{"formula": "Al12Pd17W51Y20 glass", "xc": "r2SCAN", "remark": "a learned potential made the glass; the alloy has partly unmixed", "300 K resistivity by the Kubo-Greenwood (KG) method [micro-ohm cm]": 195}
{"formula": "B35Ni50W15 glass", "xc": "r2SCAN", "remark": "a learned potential made the glass", "300 K resistivity by the Kubo-Greenwood (KG) method [micro-ohm cm]": 171}
{"formula": "Al22W78 glass", "xc": "r2SCAN", "remark": "a learned potential made the glass; some cells are partly ordered", "300 K resistivity by the Kubo-Greenwood (KG) method [micro-ohm cm]": 172}
{"formula": "P15Pt35Zr50 glass", "xc": "r2SCAN", "remark": "a learned potential made the glass", "300 K resistivity by the Kubo-Greenwood (KG) method [micro-ohm cm]": 220}
{"formula": "amorphous Mo51Y20Zr17Al12", "xc": "r2SCAN", "remark": "a learned potential made the glass", "300 K resistivity by the Kubo-Greenwood (KG) method [micro-ohm cm]": 164}
{"formula": "B14Ti63W23 glass", "xc": "r2SCAN", "remark": "a learned potential made the glass; some cells are partly ordered", "300 K resistivity by the Kubo-Greenwood (KG) method [micro-ohm cm]": 179}
{"formula": "amorphous Cu67W33", "xc": "r2SCAN", "remark": "a learned potential made the glass; the alloy has partly unmixed; some cells are partly ordered", "300 K resistivity by the Kubo-Greenwood (KG) method [micro-ohm cm]": 134}
{"formula": "amorphous Mo60Y24Ti16", "xc": "r2SCAN", "remark": "a learned potential made the glass", "300 K resistivity by the Kubo-Greenwood (KG) method [micro-ohm cm]": 150}